Crystal, Space group, System, Theory, Remark, Result
Zr4GaSnC2 (zirconium gallium tin carbide), P-6m2, "(11-20) surface, 5.0 Å film", r2SCAN meta-GGA, doubtful, electronic DOS in a window of about ±0.2 eV centered on the Fermi energy 0.689 states/eV per atom
VGeSb(100) slab, P4/nmm, 9.0 Å film, HSE06 hybrid DFT, -, electronic DOS in a window of about ±0.2 eV centered on the Fermi energy 0.264 states/eV per atom; spin polarisation in the vicinity of the Fermi level -75.65 %; largest single-site spin moment (m_max) 1.962 μ_B
Ca2RuSi2 (calcium ruthenium silicide), C2/m, "(010) surface, 8.5 Å film", HSE06 hybrid DFT, -, electronic DOS in a window of about ±0.2 eV centered on the Fermi energy 0.262 states/eV per atom
La3Rh2PtSn3 intermetallic, P-62m, -, r2SCAN meta-GGA, -, electronic DOS in a window of about ±0.2 eV centered on the Fermi energy 0.550 states/eV per atom
RhNiZn2, Fm-3m, "(110) surface, 4.1 Å film", GGA-PBEsol, -, electronic DOS in a window of about ±0.2 eV centered on the Fermi energy 1.176 states/eV per atom
Ti3InS6 (titanium indium sulfide), R-3, "(11-20) surface, 11.6 Å film", rev-vdW-DF2, -, electronic DOS in a window of about ±0.2 eV centered on the Fermi energy 0.405 states/eV per atom
FePtCu intermetallic, Imm2, "(100) surface, 5.4 Å film", AM05, -, electronic DOS in a window of about ±0.2 eV centered on the Fermi energy 0.729 states/eV per atom; largest single-site spin moment (m_max) 3.104 μ_B
LaY4Au5 intermetallic, -, "thin (110)-oriented layer, about 10 Å thick, with Ni for the outermost Au", HSEsol, doubtful, electronic DOS in a window of about ±0.2 eV centered on the Fermi energy 0.518 states/eV per atom
Sc4Te4Se, C2/m, -, GGA-PBEsol, -, "electronic DOS in a window of about ±0.2 eV centered on the Fermi energy 0.426 states/eV per atom; Voigt–Reuss–Hill shear modulus 36.94 GPa; E_VRH 90.19 GPa; Hill-averaged Poisson ratio 0.221; speed of sound (longitudinal, polycrystalline) 4.267 km s⁻¹; transverse acoustic velocity v_T in polycrystalline form 2.555 km s⁻¹"
IrNi5Zn6 intermetallic, Cmmm, "(010) surface, 12.2 Å film", HSE06 hybrid DFT, -, electronic DOS in a window of about ±0.2 eV centered on the Fermi energy 0.325 states/eV per atom
Al2AsSb(010) slab, R-3m, 3.8 Å film, GGA-PBEsol, doubtful, electronic DOS in a window of about ±0.2 eV centered on the Fermi energy 0.188 states/eV per atom
YGeS(101) slab, P4/nmm, 17.2 Å film, DFT-LDA, doubtful, electronic DOS in a window of about ±0.2 eV centered on the Fermi energy 0.267 states/eV per atom
Ca2LaIr intermetallic, Pnma, "(010) surface, 9.6 Å film", HSE06 hybrid DFT, -, electronic DOS in a window of about ±0.2 eV centered on the Fermi energy 0.678 states/eV per atom
V9Ir, C2/m, -, HSE06 hybrid DFT, -, electronic DOS in a window of about ±0.2 eV centered on the Fermi energy 0.860 states/eV per atom
LaPdGa2Si (lanthanum palladium gallium silicide), Imm2, -, GGA-PBEsol, -, electronic DOS in a window of about ±0.2 eV centered on the Fermi energy 0.253 states/eV per atom
YPd2Si (yttrium palladium silicide), P6_3/mmc, -, BLYP, -, electronic DOS in a window of about ±0.2 eV centered on the Fermi energy 0.499 states/eV per atom